DFT results

LC-ωPBE run on O_3≡Si• defect near the SiO₂/Si(001) interface (model 2), 2.6 Å into the amorphous SiO2 from interface 1, total charge 0, reaction: among the atoms of Si• + HCl, a step that breaks H-Cl and Si-H and forms Si-H and Si-Cl (remark: one path at one site in one model; the dangling bond's spin starts on another atom; not checked against measurements) finished: EIS − E(DB⁰) − E(HCl, gas) = -0.27 eV, ΔEFS vs. DB⁰ + HCl(g) = -0.11 eV, reaction energy at infinite separation of reactants and products = -0.14 eV